Simulation summary

formula; symmetry; system; measured; functional; remark; ΔHf [eV per atom]
CaPb4S5; Immm; -; -; LAK; doubtful: it includes the strain energy of another functional's geometry; -1.1
Y₂SSeH₂; P3̄m1; -; -; SG4; doubtful: it includes the strain energy of another functional's geometry; -1.5
Fe₄PdNi₅; Pmmm; -; -; PBEsol; -; 0.0
Ag2Cu2AlInGa2Se4Te4; C2; -; -; HSE06; -; -0.5
Mg₃Zn₂In; P4/mmm; -; -; PBEsol; -; -0.1
Nb2W2O11; R-3m; -; -; rVV10; -; -2.5
V3Ir5; Amm2; -; -; LDA; doubtful: it includes the strain energy of another functional's geometry; -0.5
MgPt₂Ga; P6₃/mmc; -; -; r2SCAN; -; -0.8
Mo2S3Te; P2/m; -; -; SCAN+rVV10; doubtful: it includes the strain energy of another functional's geometry; -0.8
Cd₇HgSe₇Te; P3m1; -; -; mBEEF; -; -0.6
Sr₃Ca₃SnSi₂; P6̄2c; -; -; GAM; -; 0.0
Ta3AsP2; P-6m2; -; -; r2SCAN; -; -0.9
Fe₅Co₆Al; Immm; -; -; PET-OMat-S (machine-learned potential); -; -0.2
La₂S₂Po; P3̄m1; -; -; HSE06; -; -2.2
Ca₂TeCl₂; P3̄m1; -; -; r2SCAN; -; -2.4
Pt₃Cu₄; I4/mmm; -; -; PET-OMat-S (machine-learned potential); -; -0.1
BaSiF6; Fm-3m; -; BaSiF6 (R-3m): formation enthalpy -3.749 eV/atom (298 K); PET-MAD-S 1.6 (machine-learned potential); -; -3.8
LaZnSi; P-6m2; -; -; AM05; doubtful: it includes the strain energy of another functional's geometry; -0.6
Ag₂V₃S₆Se; P6̄2m; -; -; PBEsol; -; -0.8
CmCd₃O₄; Pm3̄m; -; -; r2SCAN; -; -1.7
Ta5V3Mo4Os4; P-43m; -; -; r2SCAN; -; -0.4
Sn₃Se₂S₄; -; sheet; -; LDA; -; -0.4
Pt₄PdCu₄; I4/mmm; -; -; PBEsol; -; -0.1
YPd₂Ge₂; I4/mmm; -; -; PBEsol; -; -0.9